Simulation summary

With r2SCAN meta-GGA, we obtain for monoclinic K2NaPaO4 (P2/m) an E_f of -2.7 eV per atom. With r2SCAN meta-GGA, we obtain for orthorhombic Sr2Zn3Si (Fmmm) an E_f of -0.3 eV per atom. Calculations on orthorhombic Ti2AgN (Pmmn) with r2SCAN meta-GGA yield an E_f of -1.1 eV per atom. Calculations on RhGeTe (P21) with r2SCAN meta-GGA yield an E_f of -0.4 eV per atom. Calculations on tetragonal Ta2Ir2InSb (I-42d) with r2SCAN meta-GGA yield an E_f of -0.6 eV per atom. With r2SCAN meta-GGA, we obtain for rhombohedral SrRh12Si6 (R-3m) an E_f of -0.8 eV per atom. With r2SCAN meta-GGA, we obtain for cubic MgRhPdGa (F-43m) an E_f of -0.7 eV per atom. Calculations on KCu2InCl8 (P-1) with r2SCAN+rVV10 yield an E_f of -1.2 eV per atom. Calculations on CrPd12Bi3 (P4/mmm) with r2SCAN meta-GGA yield an E_f of -0.2 eV per atom. Calculations on tetragonal Cs4NpO5 (I4) with r2SCAN+U yield an E_f of -2.2 eV per atom. Calculations on monoclinic La3Rh7Sb4 (C2/m) with r2SCAN meta-GGA yield an E_f of -0.8 eV per atom. With r2SCAN meta-GGA, we obtain for orthorhombic CePa3N4 (Cmmm) an E_f of -1.8 eV per atom.